Simulation summary

Calculations on an O atom (bonded to 2 In and 2 Ga; 2.43 Å from the defect) at interstitial H (charge +1; as a hydroxyl; nearest metals Zn at 2.2 Å, Ga at 2.3 Å, In at 2.4 Å, In at 2.6 Å and Zn at 2.7 Å) in InGaZnO₄ in the amorphous state with r2SCAN meta-GGA (remark: such values missed their lab check; a learned potential made the glass) yield a C_Q(¹⁷O) of 2.63 MHz and an asymmetry parameter η of the electric field gradient tensor of 0.02.